The (110) surface of TlNbI3BrCl2 (P1) was studied in r2SCAN+rVV10 (remark: may be polar), where its surface energy equals 0.2 J/m².

Within r²SCAN, a (0 1 0)-oriented surface of CuCaLiSiS4 (P2_1/c, No. 14) is found to have a surface energy of 0.3 J/m².